Computed values

freestanding (111)-oriented ZrO2 thin film 6 cation layers thick, cut from the ferroelectric orthorhombic Pca2_1 phase, polar axis along c, 1×2 supercell (92 Å²) with 2 OH⁻ adsorbed on the positive surface and 2 H⁺ on the negative surface, 2 Al substituting for Zr and 1 oxygen vacancy, dopants in the outermost cation layer of the negative polar surface by PBEsol on r2SCAN+rVV10 geometries (remark: the same calculation in r2SCAN+rVV10 missed its lab check; includes a lasting rearrangement of the host) -> energy change on moving Al from the slab center to the given site (negative if downhill) -1.015 eV per Al